tetragonal KNi₂₀N₄ (P4/mmm) by DFT-r2SCAN -> formation energy per atom 0.06 eV/atom
orthorhombic GdScS₃ (Pnma) by DFT-r2SCAN -> incompressibility 80 GPa
MgBeSnO4 (Pnma), ion: Cu, by: interstitial, directions: 1 by HSE06 (on a learned potential's structures, which DFT didn't relax again where its forces were small, with any size correction from that potential's own relaxations, and in HSE06's lattice) -> HSE06 migration barrier of interstitial Cu along the lowest-energy path 0.97 eV
WSi (Pnma), (100) surface by DFT-r2SCAN -> surface energy 2.57 J m-2
HgZn15Ge15Sb32Po (P-4) by HSEsol -> formation energy per atom -0.02 eV/atom
hexagonal ZnTa₃Se₆ (P6₃22), (0001) surface plane by DFT-r2SCAN -> surface energy 0.36 J m-2
tetragonal BaSrCaH₄Cl₂ (I4mm) by DFT-r2SCAN -> total magnetic moment per atom 0.00 μ_B/atom
La2NiCu2 (C2/m), (20-1) surface by RPBE (remark: on (20−1), next to Cu, La and Ni) -> dissociation barrier of adsorbed N₂ (RPBE) 1.02 eV, activation barrier E_a for dissociating gaseous N₂ on the surface, calculated with the RPBE functional 0.52 eV, RPBE energy of N₂ fragments coadsorbed on neighboring sites -1.58 eV, transition-state energy E_TS for dissociative adsorption of N₂ with the RPBE functional 0.52 eV